Simulation summary

Within r2SCAN, CaAuAl intermetallic [P2$_1$/m] is found to have a Fermi-level DOS projected onto Ca 3d orbitals (per eV per Ca atom) of 0.44, a Fermi-level DOS projected onto Au 5d orbitals (per eV per Au atom) of 0.080 and a Fermi-level DOS projected onto Al 3p orbitals (per eV per Al atom) of 0.59.

Within r2SCAN+rVV10, α-Bi$_2$O$_5$Se is found to have a V$_{zz}$(Se) of -34.5 ×10²¹ V/m² and an EFG asymmetry parameter η at the Se site of 0.07.